{"formula": "Au₂AgF₁₂", "sg": "P1̄", "xc": "r²SCAN+rVV10", "ΔHf [eV/atom]": -1.10}
{"formula": "Ga₄BaO₇", "sg": "P6₃/m", "xc": "r²SCAN", "ΔHf [eV/atom]": -2.32}